DFT results

[r2SCAN (VASP)] Ag [Fm-3m], Pt on Ag's site at the intrinsic stacking fault on (111): relaxation volume far from the fault = -2.8 Å³
[DD-r2SCAN] o-hafnium oxide [No. 29], Mg_Hf–N_O, lowest-energy configuration for each charge state (remark: not checked against measurements): defect relaxation volume in charge state +2 at EF = E_VBM = 3.1 Å³, defect relaxation volume in charge state +2 at EF = E_CBM = 6.7 Å³
[r2SCAN meta-GGA] zinc-blende SiGe [F-43m], interstitial Si, an ordered alloy, in its lowest form at each charge (remark: not checked against measurements): defect relaxation volume in charge state +2 at EF = E_VBM = 16.5 Å³, defect relaxation volume in charge state +2 at EF = E_CBM = 10.9 Å³, change in formation energy per unit tensile biaxial strain in the (001) plane for charge state +2 with the Fermi level at the valence band maximum = -113 meV/%, strain coefficient of the formation energy for uniaxial stress along [110], tension positive, charge state q = +2, EF = VBM = -55 meV/%
[DFT (PBEsol)] orthorhombic nickel monosilicide [No. 62], In_Si (remark: not checked against measurements): trace of the relaxation volume tensor = 8.9 Å³, dE_f/dε for biaxial strain in the (001) plane, tension positive = -102 meV/%, ∂E_form/∂ε for [100] uniaxial loading with free lateral relaxation, tensile strain positive = -47 meV/%